Simulation summary

LiPbVO5 (space group C2/c) by r2SCAN meta-GGA -> mean electron mass 1.10 electron masses
Zr2Ir3Si4 (space group Cmce) by r2SCAN meta-GGA -> field gradient Vzz (Zr) -8.71 ×10²¹ V/m², field gradient's asymmetry (Zr) 0.43, quadrupole coupling size (Zr) 37.1 MHz, highest NQR line (Zr) 10.8 MHz
half-Heusler TiNiSi by r2SCAN meta-GGA -> r2SCAN gap without the coupling 0.89 eV
FeCo3Ge (space group Cmcm) by r2SCAN meta-GGA -> energy of formation -0.13 eV per atom